[MnCl3(H2O)3] in water, octahedral coordination, spin multiplicity 5 / ωB97M-V/SMD//B3LYP-D4 with no outer waters / minimum Mn–Cl Wiberg bond order: 0.50 / WBI_max(Mn–Cl): 0.58 / smallest Wiberg bond order among the Mn–OH2 bonds: 0.14 / highest WBI among the Mn–H2O bonds: 0.22